Computed values

hexagonal Li-Rh compound Li₂Rh in No. 191 was studied in r2SCAN, where its heat of formation equals -0.1 eV atom⁻¹.

cubic Zr-Ru-Rh-In compound ZrRuRhIn in No. 216 was studied in r2SCAN, where its heat of formation equals -0.7 eV atom⁻¹.

Within r2SCAN, CuInGaO4 in R3m is found to have a heat of formation of -1.5 eV atom⁻¹.

Within r2SCAN, Y8Ge5S in I-4 is found to have a heat of formation of -1.1 eV atom⁻¹.

Within r2SCAN, CaMg2Au4Al in R-3m is found to have a heat of formation of -0.6 eV atom⁻¹.

Within r2SCAN, orthorhombic barium nickel phosphide BaNi₂P₃ in No. 63 is found to have a heat of formation of -0.8 eV atom⁻¹.

Y3Mg9Rh2 in Immm was studied in r2SCAN, where its heat of formation equals -0.2 eV atom⁻¹.

Within r2SCAN, hexagonal scandium palladium indium germanide Sc₃PdIn₃Ge₂ in No. 189 is found to have a heat of formation of -0.6 eV atom⁻¹.

triclinic C₁₂H₁₀N₂O₃ in No. 2 was studied in r2SCAN+rVV10, where its heat of formation equals -0.1 eV atom⁻¹.

monoclinic calcium plutonium titanium nitride Ca₂PuTiN₄ in No. 10 was studied in r2SCAN, where its heat of formation equals -1.5 eV atom⁻¹.

Within r2SCAN, tetragonal Pd-Pt-Ag compound Pd₅PtAg₄ in No. 123 is found to have a heat of formation of -0.1 eV atom⁻¹.

triclinic sodium nickel oxide Na₂Ni₃O₅ in No. 2 was studied in r2SCAN+U, where its heat of formation equals -1.3 eV atom⁻¹.

Within r2SCAN, cubic Pd-Cu-Bi compound Pd₂CuBi in No. 225 is found to have a heat of formation of -0.1 eV atom⁻¹.

monoclinic barium cadmium antimonide Ba₃Cd₂Sb₄ in No. 12 was studied in r2SCAN+rVV10, where its heat of formation equals -1.0 eV atom⁻¹.

YCu2Ga in P63/mmc was studied in r2SCAN, where its heat of formation equals -0.4 eV atom⁻¹.

triclinic GeK₂Li₂O₄ in No. 2 was studied in r2SCAN, where its heat of formation equals -2.0 eV atom⁻¹.

Within r2SCAN+U+rVV10, trigonal cesium silver manganese bromide Cs₃Ag₂MnBr₉ in No. 164 is found to have a heat of formation of -1.3 eV atom⁻¹.

Within r2SCAN, tetragonal Ti-Fe-Ir compound TiFe₂Ir in No. 123 is found to have a heat of formation of -0.4 eV atom⁻¹.

ZnSn(SO4)3 in R3c was studied in r2SCAN, where its heat of formation equals -1.5 eV atom⁻¹.

Within r2SCAN+rVV10, monoclinic C₈H₁₁N₉O₅ in No. 11 is found to have a heat of formation of -0.2 eV atom⁻¹.

Within r2SCAN, orthorhombic Ti-Zn-In compound Ti₂Zn₂In in No. 65 is found to have a heat of formation of -0.2 eV atom⁻¹.

Within r2SCAN, Pd6Zn2As in P42/mnm is found to have a heat of formation of -0.4 eV atom⁻¹.

trigonal CsHoK₂O₈P₂ in No. 164 was studied in r2SCAN, where its heat of formation equals -2.8 eV atom⁻¹.

Within r2SCAN+rVV10, orthorhombic rubidium terbium silver telluride RbTb₂Ag₃Te₅ in No. 63 is found to have a heat of formation of -1.0 eV atom⁻¹.